Relaxed structures from a DFT study of the reaction Me* + H* → CH4 (ligand's removal by adsorbed hydrogen; following CH4 → Me* + H*) on bare Al(111)

They can include metastable forms and reference structures, such as a clean host or a free molecule. Learned potentials proposed many of the starting structures, and made any amorphous part.

A slab (Al64CH4), relaxed in r2SCAN+rVV10 with the first 32 atoms held:
69
Lattice="11.281 0 0 -5.6405 9.7696 0 0 0 22.5" pbc="T T F"
Al 0 1.628 6
Al 2.82 1.628 6
Al 5.641 1.628 6
Al 8.461 1.628 6
Al -1.41 4.071 6
Al 1.41 4.071 6
Al 4.23 4.071 6
Al 7.051 4.071 6
Al -2.82 6.513 6
Al 0 6.513 6
Al 2.82 6.513 6
Al 5.641 6.513 6
Al -4.23 8.956 6
Al -1.41 8.956 6
Al 1.41 8.956 6
Al 4.23 8.956 6
Al 1.41 0.814 8.303
Al 4.23 0.814 8.303
Al 7.051 0.814 8.303
Al 9.871 0.814 8.303
Al 0 3.257 8.303
Al 2.82 3.257 8.303
Al 5.64 3.257 8.303
Al 8.461 3.257 8.303
Al -1.41 5.699 8.303
Al 1.41 5.699 8.303
Al 4.23 5.699 8.303
Al 7.051 5.699 8.303
Al -2.82 8.141 8.303
Al 0 8.141 8.303
Al 2.82 8.141 8.303
Al 5.641 8.141 8.303
Al 2.82 0.043 10.61
Al 5.642 0.001 10.573
Al 8.461 0.003 10.579
Al 11.279 0.001 10.573
Al 1.442 2.436 10.629
Al 4.198 2.436 10.628
Al -1.41 2.452 10.584
Al 7.05 2.452 10.584
Al -2.82 4.887 10.579
Al -0.017 4.893 10.566
Al 2.82 4.88 10.607
Al 5.658 4.893 10.566
Al -4.225 7.334 10.579
Al -1.416 7.335 10.58
Al 1.409 7.324 10.579
Al 4.231 7.324 10.58
Al 0.009 1.624 12.866
Al 5.632 1.625 12.865
Al 8.461 1.628 12.896
Al -1.428 4.07 12.894
Al 1.344 4.103 12.868
Al 4.299 4.103 12.868
Al 7.071 4.071 12.895
Al -2.82 6.494 12.893
Al -0.004 6.515 12.898
Al 2.82 6.529 12.88
Al 5.646 6.516 12.897
Al -4.252 8.918 12.857
Al -1.391 8.919 12.859
Al 1.412 8.954 12.896
Al 4.225 8.954 12.897
Al 2.82 1.505 13.458
H 2.824 3.476 13.724
C 2.813 1.463 15.456
H 2.757 0.436 15.826
H 3.723 1.917 15.859
H 1.957 2.014 15.855

A slab (Al64CH4), relaxed in r2SCAN+rVV10 with the first 32 atoms held:
69
Lattice="11.281 0 0 -5.6405 9.7696 0 0 0 22.5" pbc="T T F"
Al 0 1.628 6
Al 2.82 1.628 6
Al 5.641 1.628 6
Al 8.461 1.628 6
Al -1.41 4.071 6
Al 1.41 4.071 6
Al 4.23 4.071 6
Al 7.051 4.071 6
Al -2.82 6.513 6
Al 0 6.513 6
Al 2.82 6.513 6
Al 5.641 6.513 6
Al -4.23 8.956 6
Al -1.41 8.956 6
Al 1.41 8.956 6
Al 4.23 8.956 6
Al 1.41 0.814 8.303
Al 4.23 0.814 8.303
Al 7.051 0.814 8.303
Al 9.871 0.814 8.303
Al 0 3.257 8.303
Al 2.82 3.257 8.303
Al 5.64 3.257 8.303
Al 8.461 3.257 8.303
Al -1.41 5.699 8.303
Al 1.41 5.699 8.303
Al 4.23 5.699 8.303
Al 7.051 5.699 8.303
Al -2.82 8.141 8.303
Al 0 8.141 8.303
Al 2.82 8.141 8.303
Al 5.641 8.141 8.303
Al 2.82 0.043 10.608
Al 5.642 0 10.573
Al 8.461 0.001 10.58
Al 11.279 0 10.573
Al 1.441 2.435 10.626
Al 4.199 2.435 10.627
Al -1.41 2.451 10.585
Al 7.05 2.452 10.585
Al -2.821 4.886 10.58
Al -0.018 4.892 10.566
Al 2.82 4.878 10.607
Al 5.658 4.893 10.565
Al -4.225 7.333 10.579
Al -1.416 7.333 10.579
Al 1.409 7.323 10.58
Al 4.231 7.323 10.58
Al 0.01 1.622 12.865
Al 5.634 1.621 12.866
Al 8.465 1.627 12.897
Al -1.429 4.071 12.896
Al 1.339 4.102 12.867
Al 4.302 4.1 12.867
Al 7.071 4.069 12.896
Al -2.82 6.495 12.894
Al -0.005 6.516 12.896
Al 2.82 6.524 12.881
Al 5.645 6.514 12.896
Al -4.251 8.919 12.859
Al -1.393 8.921 12.857
Al 1.414 8.952 12.898
Al 4.225 8.95 12.898
Al 2.82 1.507 13.464
H 2.822 3.46 13.708
C 2.821 1.471 15.46
H 2.853 0.445 15.836
H 1.921 1.948 15.857
H 3.689 2.004 15.859

A slab (Al64CH4), relaxed in r2SCAN+rVV10 with the first 32 atoms held:
69
Lattice="11.281 0 0 -5.6405 9.7696 0 0 0 22.5" pbc="T T F"
Al 0 1.628 6
Al 2.82 1.628 6
Al 5.641 1.628 6
Al 8.461 1.628 6
Al -1.41 4.071 6
Al 1.41 4.071 6
Al 4.23 4.071 6
Al 7.051 4.071 6
Al -2.82 6.513 6
Al 0 6.513 6
Al 2.82 6.513 6
Al 5.641 6.513 6
Al -4.23 8.956 6
Al -1.41 8.956 6
Al 1.41 8.956 6
Al 4.23 8.956 6
Al 1.41 0.814 8.303
Al 4.23 0.814 8.303
Al 7.051 0.814 8.303
Al 9.871 0.814 8.303
Al 0 3.257 8.303
Al 2.82 3.257 8.303
Al 5.64 3.257 8.303
Al 8.461 3.257 8.303
Al -1.41 5.699 8.303
Al 1.41 5.699 8.303
Al 4.23 5.699 8.303
Al 7.051 5.699 8.303
Al -2.82 8.141 8.303
Al 0 8.141 8.303
Al 2.82 8.141 8.303
Al 5.641 8.141 8.303
Al 0.006 0.004 10.606
Al 2.81 0.031 10.627
Al 8.464 0.002 10.58
Al 1.433 2.419 10.626
Al 4.194 2.42 10.608
Al 7.043 2.443 10.579
Al 9.855 2.454 10.565
Al -0.008 4.88 10.585
Al 2.82 4.886 10.574
Al 5.638 4.876 10.58
Al 8.459 4.884 10.579
Al -1.418 7.323 10.585
Al 1.409 7.326 10.58
Al 4.235 7.328 10.58
Al 7.053 7.307 10.566
Al 0 9.767 10.574
Al 5.681 1.625 12.858
Al 8.455 1.632 12.898
Al -0.062 1.675 12.869
Al -1.423 4.088 12.895
Al 1.416 4.067 12.865
Al 4.248 4.102 12.859
Al 7.062 4.078 12.892
Al -2.813 6.496 12.895
Al 0 6.514 12.897
Al 2.822 6.518 12.898
Al 5.64 6.505 12.898
Al -4.226 8.879 12.866
Al 4.221 8.95 12.88
Al -1.412 8.964 12.868
Al 1.417 8.953 12.898
Al 2.929 1.689 13.472
H 1.232 0.711 13.711
C 2.961 1.711 15.469
H 3.861 2.208 15.84
H 2.947 0.694 15.871
H 2.093 2.244 15.866

A slab (Al64CH4), relaxed in r2SCAN+rVV10 with the first 32 atoms held:
69
Lattice="11.281 0 0 -5.6405 9.7696 0 0 0 22.5" pbc="T T F"
Al 0 1.628 6
Al 2.82 1.628 6
Al 5.64 1.628 6
Al 8.461 1.628 6
Al -1.41 4.071 6
Al 1.41 4.071 6
Al 4.23 4.071 6
Al 7.051 4.071 6
Al -2.82 6.513 6
Al 0 6.513 6
Al 2.82 6.513 6
Al 5.64 6.513 6
Al -4.23 8.956 6
Al -1.41 8.956 6
Al 1.41 8.956 6
Al 4.23 8.956 6
Al 1.41 0.814 8.303
Al 4.23 0.814 8.303
Al 7.051 0.814 8.303
Al 9.871 0.814 8.303
Al 0 3.257 8.303
Al 2.82 3.257 8.303
Al 5.64 3.257 8.303
Al 8.461 3.257 8.303
Al -1.41 5.699 8.303
Al 1.41 5.699 8.303
Al 4.23 5.699 8.303
Al 7.051 5.699 8.303
Al -2.82 8.141 8.303
Al 0 8.141 8.303
Al 2.82 8.141 8.303
Al 5.64 8.141 8.303
Al 5.637 0.001 10.58
Al 4.225 2.445 10.607
Al 7.048 2.445 10.58
Al 9.871 2.441 10.573
Al 1.42 2.473 10.628
Al -2.812 4.886 10.58
Al 0.037 4.863 10.61
Al 2.798 4.86 10.628
Al 5.656 4.896 10.566
Al -4.229 7.326 10.579
Al -1.407 7.319 10.58
Al 1.411 7.328 10.574
Al 4.238 7.322 10.585
Al -5.632 9.765 10.585
Al -2.822 9.75 10.567
Al 2.822 9.768 10.58
Al 0.001 1.636 12.865
Al 2.813 1.552 12.869
Al 5.652 1.621 12.881
Al 8.456 1.625 12.897
Al -1.452 4.068 12.859
Al 4.293 4.115 12.869
Al 7.055 4.073 12.898
Al -2.834 6.52 12.893
Al -0.019 6.549 12.859
Al 2.814 6.509 12.866
Al 5.651 6.529 12.895
Al -4.239 8.937 12.897
Al -1.411 8.95 12.898
Al 1.41 8.96 12.897
Al 4.23 8.955 12.896
Al 1.302 4.132 13.464
H 3.003 3.151 13.715
C 1.272 4.151 15.462
H 0.388 4.673 15.836
H 1.257 3.132 15.86
H 2.156 4.657 15.859

A slab (Al64CH4), relaxed in r2SCAN+rVV10 with the first 32 atoms held:
69
Lattice="11.281 0 0 -5.6405 9.7696 0 0 0 25" pbc="T T F"
Al 0 1.628 6
Al 2.82 1.628 6
Al 5.64 1.628 6
Al 8.461 1.628 6
Al -1.41 4.071 6
Al 1.41 4.071 6
Al 4.23 4.071 6
Al 7.051 4.071 6
Al -2.82 6.513 6
Al 0 6.513 6
Al 2.82 6.513 6
Al 5.64 6.513 6
Al -4.23 8.956 6
Al -1.41 8.956 6
Al 1.41 8.956 6
Al 4.23 8.956 6
Al 1.41 0.814 8.303
Al 4.23 0.814 8.303
Al 7.051 0.814 8.303
Al 9.871 0.814 8.303
Al 0 3.257 8.303
Al 2.82 3.257 8.303
Al 5.64 3.257 8.303
Al 8.461 3.257 8.303
Al -1.41 5.699 8.303
Al 1.41 5.699 8.303
Al 4.23 5.699 8.303
Al 7.051 5.699 8.303
Al -2.82 8.141 8.303
Al 0 8.141 8.303
Al 2.82 8.141 8.303
Al 5.64 8.141 8.303
Al 5.636 0.001 10.579
Al 8.463 0 10.579
Al 4.226 2.445 10.606
Al 7.048 2.445 10.58
Al 9.87 2.44 10.573
Al 1.421 2.472 10.627
Al -2.812 4.886 10.579
Al 0.038 4.862 10.611
Al 2.798 4.859 10.627
Al 5.657 4.896 10.566
Al -4.228 7.326 10.579
Al -1.407 7.319 10.58
Al 1.411 7.329 10.573
Al 4.239 7.323 10.584
Al -5.632 9.766 10.585
Al -2.821 9.751 10.566
Al -0.003 1.635 12.865
Al 2.814 1.552 12.871
Al 5.653 1.62 12.878
Al 8.453 1.628 12.899
Al -1.454 4.07 12.862
Al 4.293 4.112 12.87
Al 7.054 4.077 12.898
Al -2.835 6.525 12.893
Al 2.811 6.509 12.864
Al 5.649 6.529 12.893
Al -0.021 6.551 12.86
Al -4.24 8.938 12.898
Al -1.408 8.952 12.898
Al 1.411 8.961 12.897
Al 4.23 8.955 12.893
Al 1.302 4.129 13.448
H 3.01 3.146 13.722
C 1.271 4.154 15.446
H 1.258 3.136 15.846
H 0.387 4.677 15.82
H 2.156 4.661 15.842
